First-principles data

In$_{4}$Al$_{3}$GaP$_{8}$ in P3m1, no. 156
functional: MACE-MPA-0 (machine-learned potential)
E$_{f}$: -0.38 eV atom⁻¹

Cd$_{2}$Zn$_{2}$Te$_{3}$Se in R3m, no. 160
functional: PBEsol
E$_{f}$: -0.42 eV atom⁻¹

TiSi$_{2}$O$_{6}$ in C222, no. 21
functional: PBE
E$_{f}$: -2.86 eV atom⁻¹

GaAlNP in P3m1, no. 156
functional: rSCAN
remark: doubtful: it includes the strain energy of another functional's geometry
E$_{f}$: -0.52 eV atom⁻¹